Simulation summary

Task: estimate the DD-RSH-CAM result for a hydrogen-for-nitrogen substitution in anosovite-type tantalum(V) nitride (occupying 8f with 3 Ta neighbours at an average 2.01 Å).
Answer: nearest-neighbour H–Ta distance, charge state +2 2.10 Å and off-center distance of the H dopant, charge state +2 0.10 Å